Relaxed structures from a DFT study of the reaction SiH(CH3)3* → SiH(CH3)2* + CH3* on Mo(110) precovered with 5.3 I per nm²

They can include metastable forms and reference structures, such as a clean host or a free molecule. Learned potentials proposed many of the starting structures, and made any amorphous part.

A slab (I6Mo64), relaxed in rev-vdW-DF2 with the first 32 atoms held:
70
Lattice="10.9074 0 0 -3.6358 10.2836 0 0 0 25" pbc="T T F"
Mo 0 0 6
Mo 2.727 0 6
Mo 5.454 0 6
Mo 8.181 0 6
Mo -0.909 2.571 6
Mo 1.818 2.571 6
Mo 4.545 2.571 6
Mo 7.272 2.571 6
Mo -1.818 5.142 6
Mo 0.909 5.142 6
Mo 3.636 5.142 6
Mo 6.363 5.142 6
Mo -2.727 7.713 6
Mo 0 7.713 6
Mo 2.727 7.713 6
Mo 5.454 7.713 6
Mo 0.909 1.285 8.226
Mo 3.636 1.285 8.226
Mo 6.363 1.285 8.226
Mo 9.089 1.285 8.226
Mo 0 3.856 8.226
Mo 2.727 3.856 8.226
Mo 5.454 3.856 8.226
Mo 8.181 3.856 8.226
Mo -0.909 6.427 8.226
Mo 1.818 6.427 8.226
Mo 4.545 6.427 8.226
Mo 7.272 6.427 8.226
Mo -1.818 8.998 8.226
Mo 0.909 8.998 8.226
Mo 3.636 8.998 8.226
Mo 6.363 8.998 8.226
Mo 5.475 0.017 10.442
Mo 1.812 2.571 10.425
Mo 4.527 2.559 10.436
Mo 9.074 5.12 10.443
Mo 0.931 5.151 10.449
Mo -2.723 7.741 10.443
Mo 0.003 7.717 10.45
Mo 5.445 7.702 10.428
Mo 2.72 0.005 10.466
Mo 7.277 2.573 10.488
Mo 9.994 2.571 10.474
Mo 3.63 5.146 10.487
Mo 6.363 5.136 10.463
Mo 2.731 7.697 10.463
Mo -3.631 10.279 10.483
Mo 4.55 10.276 10.471
Mo -0.922 6.426 12.53
Mo 0.908 9.038 12.534
Mo 0.951 1.228 12.623
Mo 3.62 1.313 12.6
Mo 6.274 1.321 12.645
Mo 0.032 3.825 12.57
Mo 2.749 3.849 12.62
Mo 5.515 3.804 12.612
Mo 7.241 6.436 12.571
Mo 3.722 8.968 12.624
Mo 6.395 8.982 12.621
Mo 9.037 1.322 12.66
Mo 8.198 3.874 12.737
Mo 1.775 6.444 12.706
Mo 4.466 6.467 12.657
Mo -1.781 8.969 12.726
I 6.67 5.045 14.926
I -0.021 7.738 14.872
I 7.236 0.165 15.005
I -1.064 3.122 15.005
I 2.922 5.313 15.034
I -3.217 9.841 15.002
